r²SCAN predicts that Al2O3 (aluminum oxide) (C2/m, No. 12) has a hole mass (along a) of 1.8 m_e and a hole mass (along b) of 5.8 m_e.